First-principles data

r²SCAN predicts that barium yttrium silver telluride (BaYAgTe3) (Cmcm) has a Debye temperature (elastic) of 180.9 K. GGA-PBEsol predicts that Ca4P2HI (R-3m) has a Debye temperature (elastic) of 294.7 K. GGA-PBEsol predicts that Pd2AuIn intermetallic (P4/mmm) has a Debye temperature (elastic) of 283.2 K. HSE gives Ca4PCl5 (C2/m) a Debye temperature (elastic) of 271.5 K. GGA-PBEsol gives MgZn2SeTe2 (P3m1) a Debye temperature (elastic) of 217.7 K. HSE12s predicts that ordered Cs0.2Rb0.8Cl (Immm) has a Debye temperature (elastic) of 163.5 K. GGA-PBEsol gives osmium oxide (Os2O5) (C2/m) a Debye temperature (elastic) of 359.3 K. GGA-PBEsol predicts that Zr6MoW3 (Amm2) has a Debye temperature (elastic) of 207.9 K.